crystal, space group, case, method, remark, result
zeta-Cu10Sn3, "P6_3/m, hexagonal", -, PBEsol, -, "near-Fermi-level density of states (DOS, window half-width ≈ 0.4 eV) 0.228 states/eV per atom"
TaW3Se8, "Imm2, orthorhombic", -, r2SCAN+SOC, -, "near-Fermi-level density of states (DOS, window half-width ≈ 0.4 eV) 0.248 states/eV per atom"
GaBAsSb, "Pmm2, orthorhombic", "neutral gallium on the antimony site, 32-site supercell", r2SCAN, -, average outward displacement of the defect's nearest neighbors -0.153 Å; maximum change in position of a host atom 0.444 Å
Zr2PtGe2, "C2/m, monoclinic", -, SOGGA, doubtful: it includes the strain energy of another functional's geometry, enthalpy of formation -0.98 eV atom⁻¹
Co3Si2, P-3m1, -, PET-OMat-S (machine-learned potential), -, enthalpy of formation -0.42 eV atom⁻¹
ZnGePAs, "Cc, monoclinic", -, HSE06, -, lattice constant a 7.901 Å; unit-cell parameter b 7.902 Å; lattice constant c 6.736 Å; crystallographic density D_x 4.733 g cm⁻³; average nearest-neighbor distance 2.372 Å; β (conventional cell) 125.5 degrees
Fe3Al2B2, Cmmm, "(110) surface, 5.7 Å film", HSE06, doubtful, E_vac − E_F 4.55 eV
Nb14ZnSn, "P4/mmm, tetragonal", "zirconium on the niobium site (site 1 of 5), substituted fraction x = 1/28", N12, doubtful: it includes the strain energy of another functional's geometry, substitution energy 0.57 eV
KMnVF6, P312, "(11-20) surface, 5.5 Å film", HSE06, -, magnetic moment per atom 0.78 Bohr magnetons per atom
Y4PtZn2Al(11-20), "R-3m, rhombohedral", film 9.9 angstroms in thickness, r2SCAN+SOC, -, E_vac − E_F 3.41 eV
CaNiGe(100), "P4/nmm, tetragonal", film 8.3 angstroms in thickness, r2SCAN, -, average nearest-neighbor distance 2.498 Å; slab thickness between the outermost nuclei 6.510 Å; smallest interatomic separation 2.296 Å
BaAuO2, "P6_3/mmc, hexagonal", "sulfur on the oxygen site, substituted fraction x = 1/16", r2SCAN, -, substitution energy 1.36 eV
MgHf3Pd4, "P4/mmm, tetragonal", -, r2SCAN, -, lattice constant a 4.672 Å; lattice constant c 6.488 Å
La2Pt2Pd4B, "I4/mmm, tetragonal", "zinc on the platinum site, substituted fraction x = 1/8", PBEsol, -, "near-Fermi-level density of states (DOS, window half-width ≈ 0.4 eV) 0.357 states/eV per atom"
Pt4Ni5(110), "C2/m, monoclinic", film 10.0 angstroms in thickness, HSE06, -, magnetic moment per atom 0.79 Bohr magnetons per atom
SrInAlGe2, "P3m1, trigonal", -, PBEsol, without LO-TO splitting, highest Γ-point phonon frequency 262 cm⁻¹